DFT results

HSE06 gives Ni at a substitutional site in diamond cubic silicon (charge -2, spin 1, about C3v symmetry, nucleus: Si with 4 Si at 2.36 to 2.37 Å, 3.8 Å from the atom with the most spin, mean of 6 alike) (remark: the isotropic part lacks core polarization) a principal ²⁹Si hyperfine value (smallest in size) of -12.0 MHz, a principal ²⁹Si hyperfine value (middle in size) of -12.6 MHz and a principal ²⁹Si hyperfine value (largest in size) of -16.6 MHz.